Calculated properties

We ran G0W0@ωB97X-D3(BJ)//ωB97X-D3(BJ) on gaseous TaCl4(hfac) (name: tetrachloro(hexafluoroacetylacetonato)tantalum) (remark: not checked against measurements) and found that its binding energy of occupied level 31 (counted from the highest, with levels of like energy grouped) is 26.5 eV, its binding energy of occupied level 32 (counted from the highest, with levels of like energy grouped) is 33.9 eV and its binding energy of occupied level 33 (counted from the highest, with levels of like energy grouped) is 38.9 eV.